Simulation summary

Q: What does GW (G0W0@r2SCAN) give for Bi substituting for Mn in MnCl2Br2 [P-1] (1 in 6) (remark: doubtful)?
A: The calculated maximum gap around the Fermi energy is 1.181 eV and the calculated HOMO-LUMO gap is 1.181 eV.

Task: estimate the r2SCAN+D4 result for a neutral In vacancy (site 5 of 6) in In6GaNAs6 [Cm] (42-atom cell, from the pure elements).
Answer: formation energy 3.43 eV

Task: estimate the r2SCAN meta-GGA result for the (110) surface of Zr2MnCu [P4/mmm] (9.0 Å film).
Answer: E_surf 1.89 J/m2

Task: estimate the GGA-PBEsol result for a W-for-Nb substitution (W_{Nb}) (site 1 of 4) in Nb4Ta2As3P3 [Cm, No. 8] (substitution level 1/12).
Answer: DOS within ~0.4 eV of E_F 0.259 states/eV per atom

Q: What does r2SCAN meta-GGA give for Ga2In4PAs5 [C2, No. 5]?
A: The a-axis length is 5.911 angstrom, the unit cell dimension b is 17.88 angstrom and the c is 5.912 angstrom.

Q: What does r2SCAN meta-GGA give for B substituting for C in calcite CaCO3 [R-3c] (1 in 8)?
A: The total spin moment per cell is 1 Bohr magnetons and the maximum local spin moment is 0.231 Bohr magnetons.

Q: What does HISS give for Hf substituting for V (next to 8 V) in V8Rh [I4/mmm] (1 in 24)?
A: The DOS within ~0.4 eV of E_F is 0.680 states/eV per atom.

Task: estimate the r2SCAN meta-GGA result for an Ag-for-Ni substitution (Ag_{Ni}) in Sn4AuNi2 [R-3m, No. 166] (substitution level 1/8).
Answer: a-axis length 4.274 angstrom, c 26.85 angstrom, ⟨d_NN⟩ (dopant site, 8-fold coordination) 2.798 angstrom and ΔV/V (per-atom volumes) 2.716 %

Q: What does r2SCAN meta-GGA give for Pt substituting for Au in Nb2Ru2Au [P4/mbm] (1 in 6)?
A: The a-axis length is 7.335 angstrom, the c is 3.050 angstrom, the ⟨d_NN⟩ (dopant site, 14-fold coordination) is 3.007 angstrom and the ΔV/V (per-atom volumes) is -0.411 %.

Task: estimate the HSE06 hybrid DFT result for a neutral Hg-site vacancy (V_{Hg}) (site 1 of 3) in ZnHg3Cd4S8 [Pm, No. 6] (32 atoms per supercell) (remark: doubtful: the run may have ended in a false, metastable or unconverged electronic or spin state).
Answer: calculated maximum gap around the Fermi energy 1.585 eV and calculated HOMO-LUMO gap 0.000 eV

Q: What does r2SCAN+SOC give for an Y-for-La substitution (Y_{La}) in GaAu2La2 [P4/mbm, No. 127] (substitution level 1/12)?
A: The DOS within ~0.4 eV of E_F is 0.644 states/eV per atom.

Q: What does WC give for a (001) film of CaLaSi2 (about 13 Å thick (on the ordered crystal's own axes))?
A: The DOS within ~0.2 eV of E_F is 0.482 states/eV per atom.

Task: estimate the GGA-PBEsol result for the (010) surface plane of Si5CGe4 [Cm, No. 8] (3.7 Å thick film).
Answer: mean nearest-neighbour distance 2.135 angstrom, slab thickness between the outermost nuclei 2.994 angstrom and minimum nearest-neighbour distance 1.778 angstrom

Q: What does r2SCAN meta-GGA give for Nb3Ti4N7 [C2/m, No. 12]?
A: The a-axis length is 10.10 angstrom, the unit cell dimension b is 3.026 angstrom and the c is 9.229 angstrom.

Task: estimate the GGA-PBEsol result for a Ti-for-Zr substitution (Ti_{Zr}) (next to 2 N and 2 Ru) in RuZr4N2 [Cmcm, No. 63] (substitution level 1/16) (remark: doubtful: it relaxed to a cell whose proportions differ from the given one's by over 8%).
Answer: substitution energy 0.29 eV

Task: estimate the HSE06 hybrid DFT result for Rb substituting for Ba in BaLa2S4 [I-42d] (1 in 4).
Answer: calculated maximum gap around the Fermi energy 2.794 eV, calculated HOMO-LUMO gap 0.000 eV, total spin moment per cell 1 Bohr magnetons and maximum local spin moment 0.124 Bohr magnetons